Simulation summary

With r2SCAN, we obtain for BaMgCoIn4 [P4/mmm] an E<sub>f</sub> of -0.11 eV atom⁻¹.
Calculations on tetragonal LaCoSi [I4<sub>1</sub>md, no. 109] (spin-restricted) with r2SCAN yield a D<sub>calc</sub> of 6.22 g/cm3, a cohesive energy of the solid of 4.92 eV atom⁻¹ and a N(E<sub>F</sub>) of 0.60 per eV per atom.
Calculations on rhombohedral Li<sub>3</sub>CaMnN<sub>3</sub> [R-3, no. 148] with r2SCAN+rVV10 yield an E<sub>f</sub> of -0.84 eV atom⁻¹.
With r2SCAN+rVV10, we obtain for orthorhombic Na<sub>2</sub>TiO<sub>3</sub> [Imm2, no. 44] a net magnetic moment μ of 0.00 μ_B/atom.
Calculations on triclinic Rb<sub>2</sub>AgP<sub>3</sub>S<sub>9</sub> [P1, no. 1] with HSEsol yield a calculated energy gap of 3.54 eV.
With r2SCAN, we obtain for hexagonal EuTl<sub>2</sub> [P6<sub>3</sub>/mmc, no. 194] a calculated energy gap of 0.00 eV.
With the learned potential PET-OMATPES, at its own relaxed structure and not DFT's, we obtain for SrCoRh2O6 [P312] a volume V after geometry optimisation with a machine-learned force field of 13.39 Å^3/atom, a MLIP formation energy (MLIP-relaxed structures) of -1.479 eV atom⁻¹ and a ΔE<sub>MLIP</sub> vs. competing phases (all phases MLIP-relaxed) of 5 meV per atom.
With r2SCAN, we obtain for orthorhombic Sr(N<sub>3</sub>)<sub>2</sub> [Fddd, no. 70] an E<sub>f</sub> of -0.24 eV atom⁻¹. Experiment gives it a formation enthalpy of 8.8 kJ/mol, or 0.013 eV/atom (298 K).